First-principles data

amorphous-phase InGaZnO4, 9 O atoms (those within 4 Å of the defect) at an O vacancy (charge +2; the missing O was bonded to 2 Ga and 1 Zn; nearest metals Zn at 1.8 Å, Ga at 2.2 Å, Ga at 2.3 Å, Zn at 2.9 Å and Zn at 3.4 Å); r2SCAN meta-GGA (remark: not checked against measurements; a learned potential made the glass; without the cell's charged background, about 0.2 eV higher per unit of positive charge); mean initial-state O 1s binding-energy shift (relative to the same atoms without the defect) -0.09 eV